Computed values

When orthorhombic NaZnHCl2 in Pmmm, No. 47 is calculated with GGA-PBE (remark: without LO-TO splitting), the highest phonon wavenumber at q = 0 (without LO–TO splitting) is 1514 cm⁻¹.

When half-Heusler yttrium platinum bismuth is calculated with RPBE (remark: without LO-TO splitting), the highest phonon wavenumber at q = 0 (without LO–TO splitting) is 150 cm⁻¹.

We ran PBE+D3(BJ) on trigonal WMoS2Se2 in P3m1, No. 156 (+4.5% biaxial strain in the (0001) plane, other dimensions held) (remark: without LO-TO splitting) and found that its highest phonon wavenumber at q = 0 (without LO–TO splitting) is 416 cm⁻¹.

We ran GGA-PBEsol on orthorhombic WNb2 in Fmmm, No. 69 (on the lattice of WMo2) (remark: without LO-TO splitting) and found that its highest phonon wavenumber at q = 0 (without LO–TO splitting) is 251 cm⁻¹.

When Y6InAlN8 in C2/m (+1.5% uniaxial strain along [100]) is calculated with GGA-PBEsol (remark: without LO-TO splitting), the highest phonon wavenumber at q = 0 (without LO–TO splitting) is 596 cm⁻¹.

When cubic tungstia (-1.2% uniaxial strain along [111]) is calculated with r²SCAN (remark: without LO-TO splitting), the highest phonon wavenumber at q = 0 (without LO–TO splitting) is 600 cm⁻¹.

We ran MACE-MPA-0 (machine-learned potential) on Sn9Si3O16 in C222 (remark: without LO-TO splitting) and found that its highest phonon wavenumber at q = 0 (without LO–TO splitting) is 648 cm⁻¹.

We ran GGA-PBE on trigonal Sr2CaO3 in P-3m1, No. 164 (+2.4% biaxial strain in the (0001) plane, other dimensions held) (remark: without LO-TO splitting) and found that its highest phonon wavenumber at q = 0 (without LO–TO splitting) is 428 cm⁻¹.